Simulation summary

monoclinic Ga2O3 (C2/m) (β-Ga2O3 type, a > c > b, monoclinic angle 104°, pure shear stress on the (100) plane in the [011] direction) was studied in DFT-r2SCAN (remark: not checked against measurements), where its critical engineering shear strain at the stress peak equals 21.9 %.
Within RPBE, cubic Pd (Fm-3m) ((111)[1-10] shear loading, all other σ_ij = 0) (remark: not checked against measurements) is found to have a critical engineering shear strain at the stress peak of 17.5 %.
Within DFT-r2SCAN, hexagonal B2Zr (P6/mmm) (AlB2-type, (10-10)[0001] shear, other stress components relaxed) (remark: not checked against measurements; the crystal gives way abruptly) is found to have a critical engineering shear strain at the stress peak of 27.1 %.
Within RPBE, cubic CoSi2 (Fm-3m) (fluorite structure, (111)[-1-12] shear, other stress components relaxed) (remark: not checked against measurements; in r2SCAN an instability sets in before the peak) is found to have a critical engineering shear strain at the stress peak of 38.5 %.
AlAs (F-43m) (in shear on (111) along [1-10], other stresses relaxed) was studied in DFT-PBEsol (remark: not checked against measurements), where its critical engineering shear strain at the stress peak equals 28 %.
Ge (Fd-3m) (in shear on (001) along [110], other stresses relaxed) was studied in DFT-r2SCAN (remark: not checked against measurements), where its critical engineering shear strain at the stress peak equals 26.8 %.
cubic NTi (Fm-3m) ((110)[1-10] shear loading, all other σ_ij = 0) was studied in RPBE (remark: not checked against measurements; in r2SCAN an instability sets in before the peak), where its critical engineering shear strain at the stress peak equals 21 %.
Within DFT-r2SCAN, cubic W (Im-3m) ((112)[11-1] shear loading, all other σ_ij = 0) (remark: not checked against measurements; in r2SCAN an instability sets in before the peak) is found to have a critical engineering shear strain at the stress peak of 38.5 %.
Within DFT-r2SCAN, NbN (Fm-3m) (in shear on (111) along [11-2], other stresses relaxed) (remark: not checked against measurements; in r2SCAN the structure is unstable, or nearly so, even before it's strained; earlier instabilities weren't tested) is found to have a critical engineering shear strain at the stress peak of 9.4 %.
tetragonal Si2W (I4/mmm) (C11b-type, sheared along [1-11] on the (110) plane, remaining stresses relaxed to zero) was studied in DFT-r2SCAN (remark: not checked against measurements), where its critical engineering shear strain at the stress peak equals 24.5 %.
Within DFT-PBEsol, cubic Au (Fm-3m) ((110)[001] shear loading, all other σ_ij = 0) (remark: not checked against measurements; in r2SCAN an instability sets in before the peak) is found to have a critical engineering shear strain at the stress peak of 17.5 %.
Within DFT-PBEsol, Nb (Im-3m) (in shear on (001) along [100], other stresses relaxed) (remark: not checked against measurements; the crystal gives way abruptly) is found to have a critical engineering shear strain at the stress peak of 29.8 %.